DFT-PBEsol predicts that the Ni_Ag defect in AuAgSb in P4/nmm (1 in 8) has a lattice constant a of 4.247 Å, a lattice constant c of 6.720 Å, a mean distance from the doped site to its 9 nearest neighbours of 2.730 Å and a change in volume per atom of -2.138 %.

DFT-PBE gives Fe4Co6MnNi5 in Fmmm (remark: doubtful: the cell and its end members may not have kept one structure) an energy of mixing from Fe2Co3Ni3 and Fe2Co3Mn3 in the Pmmm structure of 27.59 meV/atom.

DFT-PBE gives the (001) ordered Hf0.5Ti0.5N surface in Pmmn (18.7 Å film) a surface energy of 2.67 J/m2.

DFT-PBEsol predicts that the (11-20) HfZrCN surface in P3m1 (9.6 Å film) has a surface energy of 3.08 J/m2.

DFT-PBEsol predicts that Ni3Sn-type ZrNi3 has a density of states within about 0.4 eV of the Fermi level of 0.348 states/eV per atom.

DFT-PBE predicts that the neutral V_Al defect (next to 8 Al, 3 Nb and 1 Ta) in ordered Ta0.5Nb0.5Al3 in C2/m (24-atom cell) has a density of states within about 0.4 eV of the Fermi level of 0.384 states/eV per atom.

PET-MAD-S 1.6 (machine-learned potential) predicts that the (110) surface of Pb5S4Se in I4/mmm (8.8 Å film) has a surface energy of 0.32 J/m2.

DFT-PBEsol predicts that Ti3SiO8 in C222 has an energy of mixing from TiO2 and SiO2 in the I41/amd structure of 24.29 meV/atom.

DFT-PBE predicts that the neutral V_N defect (site 2 of 6) in In2AlN3 in P3m1 (48-atom cell, from the pure elements) has a defect formation energy of 2.97 eV.

DFT-PBEsol gives a sheet of Bi2Sb4Se9 an ionization energy of 5.51 eV.

DFT-r2SCAN predicts that the (10-10) surface of wurtzite AlN in P63mc (10.8 Å film) has an electron affinity of 2.62 eV. In experiments on AlN (P63mc), the electron affinity is 1.9 eV.

DFT-PBE gives D023 HfAl3 in I4/mmm a density of states within about 0.4 eV of the Fermi level of 0.276 states/eV per atom.

HSE06@PBE gives a two-dimensional crystal of ordered In0.5Ga0.5S0.5Se0.5 in P3m1 (4 layers) (remark: doubtful) an ionization energy of 5.35 eV.

PET-OMAD-S (machine-learned potential) gives the (001) NbAl12 surface in Im-3 (3.8 Å film) a surface energy of 1.32 J/m2.

DFT-r2SCAN gives Sb3Ga3P2As4 in Cm (remark: doubtful: it includes the strain energy of another functional's geometry) an energy of formation of -0.11 eV/atom.

DFT-PBEsol gives the (100) ordered RuGe0.5Si0.5 surface in P2_1 (9.6 Å film) (remark: doubtful: it includes the strain energy of another functional's geometry) a surface energy of 2.07 J/m2.

DFT-PBEsol predicts that the N_O defect (next to 1 Ge and 2 Si) in ordered Ge0.5Si0.5O2 in Cmmm (under +2% of biaxial strain in the (001) plane ({001} on the underlying tetragonal axes), 25% N) (remark: doubtful) has a largest spin moment on one atom of 0.307 μB.

DFT-PBEsol predicts that the (11-20) hexagonal Ag2O surface in P-3m1 (4.6 Å film) has a work function of 5.22 eV.

PW91 predicts that TaMn in Cmmm has a density of states within about 0.2 eV of the Fermi level of 0.990 states/eV per atom, a mean Fermi velocity of 4.233 10⁵ m/s, a spin polarisation near the Fermi level of 32.92 % and a largest spin moment on one atom of 1.001 μB.

PBE+D3(BJ) predicts that a sheet of MoSeTe in P-3m1 (5 layers) has a mean distance to the nearest neighbour of 2.598 Å, a height between the outermost atoms of 30.00 Å and a mean spacing of the layers of 6.626 Å.

TPSS gives a two-dimensional crystal of SnSSe in C2/m (2 layers) an electron affinity of 5.27 eV.

PBE0 predicts that YSc4AlInN7 in Cm has a calculated band gap of 2.42 eV.

DFT (LDA) predicts that the (11-20) ordered AlP0.5As0.5 surface in R3m (7.9 Å film) has an ionization energy of 5.73 eV.

DFT-PBE predicts that ordered GeTe0.75S0.25 in Pm-3m has a density of 5.713 g/cm³, a mean distance to the nearest neighbour of 2.948 Å, a lattice constant a of 5.897 Å, a mean distance from S to its 6 nearest neighbours of 2.948 Å and a mean distance from Te to its 6 nearest neighbours of 2.948 Å.

DFT-PBEsol gives the neutral V_In defect (site 5 of 5) in ordered InP0.8As0.2 in Cm (30-atom cell, from the pure elements) (remark: doubtful) a defect formation energy of 3.86 eV.

DFT (LDA) gives AgCdSb3 in I4mm a calculated band gap of 0.00 eV.

DFT-PBEsol gives the (10-10) wurtzite CdO surface (9.4 Å film) a surface energy of 0.79 J/m2. In the lab, CdO (Fm-3m) shows a mean surface energy of 0.5 J/m² (rough surface enthalpy from heat of dissolution of powder, heat of solution calorimetry).

DFT-PBEsol predicts that the (001) surface of LuGaO3 in C2/m (6.0 Å film) has an ionization energy of 6.42 eV.

PET-OMat-S (machine-learned potential) predicts that the (100) CoNi2Si6 surface in I4/mmm (7.6 Å film) has a surface energy of 1.38 J/m2.

optB86b-vdW predicts that the (010) surface of MnP-type PdGe in Pnma (7.0 Å film) has a work function of 4.63 eV.

AM05 gives the neutral V_Ge defect in ordered Ge0.25Si0.75 in Pmn2_1 (under +1.5% of biaxial strain in the (001) plane, 32-atom cell, Si-rich) (remark: doubtful: it includes the strain energy of another functional's geometry) a defect formation energy of 3.94 eV.

DFT-PBE predicts that the (10-10) hexagonal MnSb surface (14.2 Å film) has a surface energy of 0.80 J/m2.